At the r²SCAN level, the (10-10) In5Mg surface (P-62m) (20.2 Å film) (remark: doubtful: the k-mesh, or the interpolation on it, may be too coarse) shows an average DOS within approximately ±0.2 eV of the Fermi level of 0.425 states/eV per atom.
According to PBEsol, the (100) ScSrSi4 surface (I-4m2) (4.2 Å film) (remark: doubtful) has an average DOS within approximately ±0.2 eV of the Fermi level of 0.487 states/eV per atom.
According to PBE, the (11-20) surface of PtCu2 (P-3m1) (5.4 Å film) has an average DOS within approximately ±0.2 eV of the Fermi level of 0.420 states/eV per atom.
At the PBE level, a (001)-oriented surface of tantalum monoboride (TaB) (Fm-3m) (9.2 Å film) shows an average DOS within approximately ±0.2 eV of the Fermi level of 0.205 states/eV per atom.